DFT results

When the gas-phase ligand exchange Ru(MeCp)2 + AlH3 → RuH(MeCp) + AlH2(MeCp) is calculated with PBE0-D3(BJ)//ωB97X-D3(BJ) (remark: not checked against measurements), the enthalpy change from reactants to products at 298 K is 270.2 kJ/mol. We ran transition-state theory on r2SCAN+rVV10 (no better than guessing on published processes) on the initial uptake of TiI4 with no inhibitor on clean TiN(100) versus amorphous SiO2 with a surface OH density of 4.1 per nm² (p_precursor = 10 Pa) (remark: this method missed its lab check on sticking probabilities; first steps on ideal surfaces, not a film's selectivity; one patch of a glass that a learned potential made; the slab has a lower form; this approach missed its lab check on selectivity; uptake on SiO2 may be too low; uptake on TiN(100) may be too high) and found that its lg of the uptake rate on TiN(100) relative to that on SiO2, at 250 °C is 2.6, its lg of the uptake rate on TiN(100) relative to that on SiO2, at 400 °C is 3.3 and its lg of the uptake rate on TiN(100) relative to that on SiO2, at 550 °C is 3.7. We ran r2SCAN with a full core hole on an O atom (neighbours Zn at 1.93 Å (which has 4 O), Zn at 2.06 Å (4 O), Zn at 2.07 Å (4 O), In at 2.18 Å (5 O); 2.58 Å from the defect) at an O vacancy (charge +2; the missing O was bonded to 2 In and 2 Zn; nearest metals In at 2.2 Å, Zn at 2.3 Å, Zn at 2.4 Å, In at 2.5 Å and In at 3.4 Å) in In-Ga-Zn oxide (amorphous, 4:2:3 metal atomic ratio) (remark: such values missed their lab check; a learned potential made the glass) and found that its ΔE_onset (O K-edge XAS, relative to the same atom without the defect) is 0.19 eV and its ΔE_centroid (O K-edge XAS, relative to the same atom without the defect) is 0.01 eV. We ran r2SCAN + SOC on B2 ScCu in No. 221 (remark: not checked against measurements) and found that its S_F, summed over both spins is 32.7 Å⁻², its ⟨v_F⟩ is 5.86 ×10⁵ m/s and its electronic density of states at the Fermi energy, N(E_F) is 0.618 states/(eV atom).